Computed values

Task: estimate the r²SCAN+rVV10 with HSE06 band edges result for Fm-3m Pd(100) on Pnma Ca2GeO4(100), fit 2 (remark: this method failed a lab check: a barrier's change between two metals on one substrate).
Answer: n-type barrier height 2.43 eV and p-type barrier height 3.02 eV